Simulation summary

Q: What does HSE06 ΔSCF on r2SCAN+rVV10 geometries give for an O atom (in C4H12HfO4; bonded to C and Hf; one of 2 alike) of reacted Hf(OMe)4 (turned into C4H12Cl2HfO4 (with Cl2 from the slab, on Si)) on Si(100)-(2×1), with one Cl on each dimer atom (coverage 0.85 per nm²) (remark: not checked against measurements; other products may be lower)?
A: The binding-energy shift ΔE_b of the O 1s photoemission peak, with O attached to C and Hf in gaseous hafnium(IV) methoxide as the reference is -0.34 eV.

Task: estimate the HSE06 ΔSCF on r2SCAN+rVV10 geometries result for an O atom (bonded to 2 H, and to Al of the surface; donating an H bond to O) of intact adsorbed H2O on amorphous Al2O3 with 7.2 OH groups/nm² (adsorbate coverage of 0.90 per nm²) (remark: not checked against measurements; one small patch, and a learned potential made the glass; the surface is metastable, as it has a lower form).
Answer: O 1s CLS relative to O coordinated to 2 H in an isolated H2O molecule -1.70 eV

Task: estimate the LAK ΔSCF on r2SCAN geometries result for an O atom (neighbours Ga at 1.78 Å (which has 4 O), Zn at 1.92 Å (4 O), Zn at 1.95 Å (5 O); 2.55 Å from the defect) at an O vacancy holding one H (charge -1; as H on metal; the missing O was bonded to 2 In, 1 Ga and 1 Zn; nearest metals Zn at 1.7 Å, Ga at 1.7 Å, In at 2.0 Å, In at 2.3 Å and Zn at 3.2 Å) in a-InGaZnO4 (cooling rate 3 K/ps) (remark: not checked against measurements; a learned potential made the glass; it may ionize in a larger cell; metals trap two of the electrons, and in HSE06 such forms are almost never as stable as charge +1; without the cell's charged background, about 0.2 eV higher per unit of positive charge).
Answer: E_B(O 1s) − ⟨E_B(O 1s, defect-free film)⟩ -0.56 eV

Q: What does HSE06 ΔSCF give for an O atom (bonded to 2 Si at 1.64 to 1.65 Å with an angle of 127°; 6.2 Å into the amorphous SiO2 from the interface) in a stack of orthorhombic HfO2(100) on amorphous SiO2 (remark: atoms' shifts narrowly missed their lab check; one small model of the interface; includes this model's interface dipole)?
A: The O 1s CLS (ref. mean BE inside o-HfO2) is 1.85 eV.